Calculated properties

Q: What does GGA-PBEsol give for the (110) face of tetragonal SrC2 (space group I4/mmm) (11.6 Å thick)?
A: The conduction band minimum below the vacuum level is 3.03 eV.